Calculated properties

At the PBE level, a (11-20) slab of AlHfN2F (P-6m2) (slab thickness = 8.3 Å) shows an average nearest-neighbor distance of 1.865 angstrom, a height difference between the highest and lowest nuclei in the film of 9.264 angstrom and a minimum nearest-neighbour distance of 1.747 angstrom.
According to PBEsol, a (010) slab of hafnium titanium oxide HfTiO4 (Pc) (slab thickness = 9.4 Å) has an average nearest-neighbor distance of 1.888 angstrom, a height difference between the highest and lowest nuclei in the film of 9.004 angstrom and a minimum nearest-neighbour distance of 1.809 angstrom.
According to PBE, a 2D form of Mo3Se5S has an average nearest-neighbor distance of 2.483 angstrom, a z_max − z_min of the atomic positions of 3.389 angstrom, a lattice parameter a of 5.708 angstrom, a mean nearest-neighbour (NN) distance of selenium for a coordination number of 3 of 2.542 angstrom and a mean nearest-neighbour (NN) distance of sulfur for a coordination number of 3 of 2.410 angstrom.
According to PBEsol, a (100) film of TaW (about 11 Å thick, with Al for the outermost W) has an average nearest-neighbor distance of 2.703 angstrom, a z_max − z_min of the atomic positions of 9.295 angstrom and a shortest interatomic distance between a substituted site and the remainder of the film of 2.662 angstrom.
According to LDA, a (110) slab of TiTaGe2Si2 (F222) (slab thickness = 8.4 Å) has an average nearest-neighbor distance of 2.533 angstrom, a height difference between the highest and lowest nuclei in the film of 7.589 angstrom and a minimum nearest-neighbour distance of 2.495 angstrom.
At the r2SCAN level, a (0001) slab of corundum-type In2O3 (slab thickness = 9.8 Å) shows an average nearest-neighbor distance of 2.081 angstrom, a height difference between the highest and lowest nuclei in the film of 7.541 angstrom and a minimum nearest-neighbour distance of 1.991 angstrom.
At the PBE level, a (100) slab of InGaPAs (Pmn21) (slab thickness = 4.1 Å) shows an average nearest-neighbor distance of 2.411 angstrom, a height difference between the highest and lowest nuclei in the film of 2.619 angstrom and a minimum nearest-neighbour distance of 2.351 angstrom.
At the PBE level, a (100) slab of beta-Ga2O3 (slab thickness = 12.1 Å) shows an average nearest-neighbor distance of 1.889 angstrom, a height difference between the highest and lowest nuclei in the film of 10.21 angstrom and a minimum nearest-neighbour distance of 1.851 angstrom.
At the r2SCAN level, a (001) slab of lithium niobium oxide LiNbO3 (C2/c) (slab thickness = 14.7 Å) shows an average nearest-neighbor distance of 1.882 angstrom, a height difference between the highest and lowest nuclei in the film of 16.04 angstrom and a minimum nearest-neighbour distance of 1.745 angstrom.
According to r2SCAN+D3(BJ), a 2D form of gallium selenide GaSe (C2/m) (1L) has an average nearest-neighbor distance of 2.440 angstrom, a z_max − z_min of the atomic positions of 3.207 angstrom, a lattice parameter a of 3.759 angstrom and a lattice constant b of 9.783 angstrom.
According to PBEsol, the (110) surface of LiZn (Pm-3m) (4.3 Å film) has an average nearest-neighbor distance of 2.615 angstrom, a height difference between the highest and lowest nuclei in the film of 3.228 angstrom and a minimum nearest-neighbour distance of 2.507 angstrom.
At the PBEsol level, a (001) slab of marcasite CrSb2 (slab thickness = 7.9 Å) shows an average nearest-neighbor distance of 2.638 angstrom, a height difference between the highest and lowest nuclei in the film of 6.307 angstrom and a minimum nearest-neighbour distance of 2.630 angstrom.
According to PBE, the (110) surface of TiHfCN (P4/mmm) (11.1 Å film) has an average nearest-neighbor distance of 2.142 angstrom, a height difference between the highest and lowest nuclei in the film of 8.945 angstrom and a minimum nearest-neighbour distance of 2.022 angstrom.
According to LDA, a (100) slab of intermetallic PtCu3 (P2/m) (slab thickness = 8.4 Å) has an average nearest-neighbor distance of 2.440 angstrom, a height difference between the highest and lowest nuclei in the film of 6.987 angstrom and a minimum nearest-neighbour distance of 2.384 angstrom.
According to PBEsol, a (110) slab of intermetallic MnAl (P4/mmm) (slab thickness = 3.9 Å) has an average nearest-neighbor distance of 2.570 angstrom, a height difference between the highest and lowest nuclei in the film of 2.142 angstrom and a minimum nearest-neighbour distance of 2.568 angstrom.
At the PBE level, a (100) slab of β-GaAlO3 (C2/m) (slab thickness = 11.8 Å) shows an average nearest-neighbor distance of 1.862 angstrom, a height difference between the highest and lowest nuclei in the film of 9.951 angstrom and a minimum nearest-neighbour distance of 1.821 angstrom.
At the LDA level, a (100) slab of cesium lead bromide CsPbBr3 (I4/mcm) (slab thickness = 4.0 Å) shows an average nearest-neighbor distance of 2.984 angstrom, a height difference between the highest and lowest nuclei in the film of 2.519 angstrom and a minimum nearest-neighbour distance of 2.825 angstrom.
At the r2SCAN level, a (110) slab of indium antimonide InSb (slab thickness = 11.6 Å) shows an average nearest-neighbor distance of 2.825 angstrom, a height difference between the highest and lowest nuclei in the film of 9.817 angstrom and a minimum nearest-neighbour distance of 2.806 angstrom.
At the PBEsol level, a (110) slab of rocksalt CsCl (Fm-3m) (slab thickness = 4.9 Å) shows an average nearest-neighbor distance of 3.247 angstrom, a height difference between the highest and lowest nuclei in the film of 2.240 angstrom and a minimum nearest-neighbour distance of 3.247 angstrom.
At the PBEsol level, the (010) surface of Cu2SnS3 (Cc) (11.4 Å film) shows an average nearest-neighbor distance of 2.283 angstrom, a height difference between the highest and lowest nuclei in the film of 9.886 angstrom and a minimum nearest-neighbour distance of 2.200 angstrom.
According to PBEsol, a (11-20) slab of scandium aluminum nitride ScAlN2 (P3m1) (slab thickness = 8.3 Å) has an average nearest-neighbor distance of 1.902 angstrom, a height difference between the highest and lowest nuclei in the film of 6.895 angstrom and a minimum nearest-neighbour distance of 1.811 angstrom.
At the PBEsol level, the (100) surface of TiO2-II (Pbcn) (9.1 Å film) shows an average nearest-neighbor distance of 1.835 angstrom, a height difference between the highest and lowest nuclei in the film of 8.846 angstrom and a minimum nearest-neighbour distance of 1.767 angstrom.
At the PBEsol level, a (110) slab of CsCl-type RbBr (slab thickness = 8.6 Å) shows an average nearest-neighbor distance of 3.494 angstrom, a height difference between the highest and lowest nuclei in the film of 5.741 angstrom and a minimum nearest-neighbour distance of 3.470 angstrom.
At the r2SCAN level, the (11-20) surface of Hg2SSe (P3m1) (6.4 Å film) shows an average nearest-neighbor distance of 2.538 angstrom, a height difference between the highest and lowest nuclei in the film of 4.777 angstrom and a minimum nearest-neighbour distance of 2.444 angstrom.
According to LDA, a 2D form of CrMoAs2I2 (remark: doubtful: the cells may differ in a second way, such as a distortion that only some of them made, so their differences needn't come from the stated change) has an average nearest-neighbor distance of 2.532 angstrom, a z_max − z_min of the atomic positions of 9.242 angstrom, a lattice parameter a of 3.534 angstrom, a lattice constant b of 6.305 angstrom and a mean nearest-neighbour (NN) distance of chromium for a coordination number of 8 of 2.793 angstrom.
According to PBEsol, a (100) slab of Li3PS4 (I-42m) (slab thickness = 8.3 Å) has an average nearest-neighbor distance of 2.153 angstrom, a height difference between the highest and lowest nuclei in the film of 8.090 angstrom and a minimum nearest-neighbour distance of 2.012 angstrom.
At the LDA level, a (10-10) slab of intermetallic IrPd3 (P-3m1) (slab thickness = 7.0 Å) shows an average nearest-neighbor distance of 2.628 angstrom, a height difference between the highest and lowest nuclei in the film of 5.846 angstrom and a minimum nearest-neighbour distance of 2.574 angstrom.
At the PBEsol level, the (11-20) surface of CoAl2 (P-3m1) (4.1 Å film) shows an average nearest-neighbor distance of 2.377 angstrom, a height difference between the highest and lowest nuclei in the film of 2.925 angstrom and a minimum nearest-neighbour distance of 2.198 angstrom.
At the PBE+D3(BJ) level, a 2D form of molybdenum rhenium sulfide MoReS4 (Pm) (3 monolayers) shows an average nearest-neighbor distance of 2.386 angstrom, a z_max − z_min of the atomic positions of 15.34 angstrom and an average spacing between adjacent layers of 6.020 angstrom.
At the PBEsol level, a (010) slab of costibite CoSbS (Pmn21) (slab thickness = 9.6 Å) shows an average nearest-neighbor distance of 2.270 angstrom, a height difference between the highest and lowest nuclei in the film of 9.121 angstrom and a minimum nearest-neighbour distance of 2.125 angstrom.
According to PBE, a (010) slab of GeSiO4 (P21212) (slab thickness = 7.0 Å) has an average nearest-neighbor distance of 1.721 angstrom, a height difference between the highest and lowest nuclei in the film of 6.583 angstrom and a minimum nearest-neighbour distance of 1.641 angstrom.
According to PBE, a (001) slab of magnesium zinc oxide Mg2ZnO3 (Immm) (slab thickness = 4.5 Å) has an average nearest-neighbor distance of 2.096 angstrom, a height difference between the highest and lowest nuclei in the film of 3.011 angstrom and a minimum nearest-neighbour distance of 2.055 angstrom.